sodium hexafluorobismuthate (NaBiF6) (space group R-3); r2SCAN; energy of formation -2.34 eV/atom